Computed values

HSE06 run on Ge4S5O3 (space group P1, #1) finished: bulk modulus = 21 GPa
HSE06 run on Zr6NiGa2 (space group P-62m, #189) finished: lowest optical phonon at the zone centre (negative if imaginary) = 109.2 cm⁻¹
PBEsol run on CaCdCu4 (space group F-43m, #216) finished: phonon-limited resistivity at 300 K = 13 μΩ cm
r2SCAN+D3(BJ)-ATM run on BaCu2GeS4 (space group P3_121, #152), under 3 GPa pressure finished: lowest optical phonon at the zone centre (negative if imaginary) = 49.09 cm⁻¹, mean electronic relative permittivity = 7.065, long-wavelength refractive index (mean over directions) = 2.658
optB88-vdW run on WO2 (tungsten(IV) oxide) (space group R3m, #160) (remark: without LO-TO splitting) finished: highest zone-center phonon frequency = 710 cm-1
HSE06 run on Sn3Pb2Si3 (space group P3m1, #156) finished: calculated band gap = 0.0 eV
HSE06 run on LaCuOTe (lanthanum copper oxytelluride) (space group P4/nmm, #129) (remark: without LO-TO splitting) finished: highest zone-center phonon frequency = 419 cm-1
r²SCAN run on ScPt2Zn3 (space group P6/mmm) finished: formation energy = -0.7 eV/atom
PBEsol run on Co3N (tricobalt nitride) (space group P6_322, #182), -1.5% biaxial strain parallel to (11-20) finished: density of states within about 0.2 eV of the Fermi level = 1.200 states/eV per atom, spin polarisation near the Fermi level = -40.27 %, largest spin moment on one atom = 0.817 μB, energy relative to the unstrained cell = 5.113 meV/atom, mean in-plane stress, positive in tension = -6.063 GPa
HSE06 run on Mo2Ru3Ag2Rh (space group Amm2, #38) finished: formation energy = 0.3 eV/atom
r²SCAN run on TiAlTa2C4 (space group P2/m, #10) finished: lattice constant a = 5.361 Å, lattice constant b = 3.105 Å, lattice constant c = 5.382 Å, density = 9.556 g/cm³, mean distance to the nearest neighbour = 2.183 Å, β of the conventional cell = 109.9 °
PBEsol run on anatase TiO2 (space group I41/amd) finished: calculated band gap = 2.1 eV; vs lab value: band gap = 3.2 eV (anatase)
PBEsol run on Ba2Au (space group Amm2, #38) (remark: without LO-TO splitting) finished: highest zone-center phonon frequency = 94 cm-1
HSE06 run on BaSrCrTaO6 (space group F-43m), at 2 GPa (remark: not the ground state) finished: volume = 12 Å³/atom
LDA run on SrGeF6 (space group Fm-3m) finished: calculated smallest direct gap = 5.960 eV
HSE06 run on LaCoSn5 (space group P4/mmm, #123) finished: formation energy = -0.2 eV/atom
rVV10 run on Ta2NbVN4 (space group Pmm2, #25) finished: volume = 11 Å³/atom
optPBE-vdW run on Y2PdAg (space group P4/mmm, #123), -2% biaxial strain parallel to (110) finished: volume = 23 Å³/atom
PBEsol run on Na2BrCl (space group P4/mmm, #123) finished: highest zone-centre vibration of the computed cell = 181.3 cm⁻¹, energy of mixing from NaBr and NaCl in the Fm-3m structure = 11.66 meV/atom
HSE06 run on SrCaPd2Ga2 (space group P-3m1, #164) finished: formation energy = -0.7 eV/atom
r²SCAN run on Ba2SrW2O9 (space group R-3m) (remark: doubtful) finished: hole mass (harmonic mean over directions) = 1.653 m_e
SevenNet-0 (machine-learned potential) run on Al5N2As3 (space group R3m, #160) (remark: without LO-TO splitting) finished: highest zone-center phonon frequency = 637 cm-1
HSE06 run on ZrCu2Ni2Ga (space group Imm2, #44) (remark: doubtful: the cell and its end members may not have kept one structure) finished: energy of mixing from ZrNi4Ga and ZrCu4Ga in the F-43m structure = -30.18 meV/atom
PET-OMat-S (machine-learned potential) run on Sc4Rh4Te3S (space group P-43m) finished: transverse speed of sound in a polycrystal = 2.740 km/s, elastic Debye temperature = 335.3 K